Calculated properties

diamond (Fd-3m) with 3.12% of the C atoms replaced by As (5.5×10²¹ cm⁻³) (periodic array of neutral dopants, at the undoped r2SCAN lattice) was studied in r²SCAN, where its average linear lattice expansion if the cell were free to relax equals 2.253 % and its linear lattice dilation per unit dopant density equals 4.06 Å^3.

Within r²SCAN, Tl-doped SiGe (F-43m, 3.7×10²⁰ cm⁻³, 1.56% of Si sites substituted) (ordered alloy, periodic array of neutral dopants, at the undoped r2SCAN lattice) (remark: not checked against measurements) is found to have an average linear lattice expansion if the cell were free to relax of 0.167 %, a linear lattice dilation per unit dopant density of 4.57 Å^3 and a calculated lattice-strain contribution to the doping-induced band gap change of 0.008 eV.

Within r²SCAN, SiGe (F-43m) with Zn on 3.12% of the Si sites (7.3×10²⁰ cm⁻³) (ordered alloy, periodic array of neutral dopants, at the undoped r2SCAN lattice) (remark: not checked against measurements) is found to have an average linear lattice expansion if the cell were free to relax of 0.042 %, a linear lattice dilation per unit dopant density of 0.57 Å^3 and a calculated lattice-strain contribution to the doping-induced band gap change of 0.002 eV.

Within r²SCAN, Ge-doped cubic SrTiO3 (Pm-3m) with 3.7% of the Ti sites substituted (6.2×10²⁰ cm⁻³) (periodic array of neutral dopants, at the undoped r2SCAN lattice) (remark: not checked against measurements) is found to have an average linear lattice expansion if the cell were free to relax of -0.102 %, a linear lattice dilation per unit dopant density of -1.64 Å^3 and a calculated lattice-strain contribution to the doping-induced band gap change of 0.007 eV.

Within r²SCAN, AlN (P63mc) with S on 2.78% of the N sites (1.3×10²¹ cm⁻³) (periodic array of neutral dopants, at the undoped r2SCAN lattice, site symmetry m) (remark: not checked against measurements) is found to have an average linear lattice expansion if the cell were free to relax of 0.651 %, a lattice strain parallel to c on releasing the cell constraint of 0.893 %, a lattice strain ε_⊥c for an unconstrained cell of 0.531 %, a linear lattice dilation per unit dopant density of 4.88 Å^3 and a calculated lattice-strain contribution to the doping-induced band gap change of -0.160 eV.

Si:Cd (Fd-3m, [Cd] = 7.7×10²⁰ cm⁻³, 1.56% of Si sites) (periodic array of neutral dopants, at the undoped r2SCAN lattice) was studied in r²SCAN, where its average linear lattice expansion if the cell were free to relax equals 0.252 % and its linear lattice dilation per unit dopant density equals 3.26 Å^3.

Within r2SCAN+rVV10, HfS2 (P-3m1) with As on 2.08% of the S sites (6.2×10²⁰ cm⁻³) (bulk layered crystal, periodic array of neutral dopants, at the undoped r2SCAN+rVV10 lattice) (remark: not checked against measurements) is found to have an average linear lattice expansion if the cell were free to relax of -0.010 %, a lattice strain parallel to c on releasing the cell constraint of -0.385 %, a lattice strain ε_⊥c for an unconstrained cell of 0.177 %, a linear lattice dilation per unit dopant density of -0.17 Å^3 and a calculated lattice-strain contribution to the doping-induced band gap change of -0.005 eV.